Calculated properties

compound; space group; functional; density [g/cm3]; energy relative to competing phases [meV atom⁻¹]; cohesive energy Ec [eV per atom]
NaHgSBr; Pmma; DFT (PBE); 4.85; 31; 2.26
RbAsF6; Fm-3m; r2SCAN+rVV10; 2.50; 70; 3.78
FeAgCl3; C2221; r2SCAN+rVV10; 4.42; 59; 3.30
NiSnB2O6; R-3; DFT (r2SCAN); 5.19; -30; 5.84